DFT results

B11 TiAu (space group P4/nmm), Bi_Au, dopant: Bi, 25%
functional: PBEsol
average DOS within approximately ±0.4 eV of the Fermi level: 0.996 states/eV per atom

ZnInAsTe (space group R3m)
functional: HSE06
V/N: 28.8 Å^3/atom